Calculated properties

AlGaIn₂Sb₄ (space group P4̄2m)
functional: GGA-PBE
E_f: -0.13 eV atom⁻¹

NiAs-type PtSb(101̄0) surface (space group P6₃/mmc), t_film = 11.0 Å
functional: WC
E_vac − E_F: 4.50 eV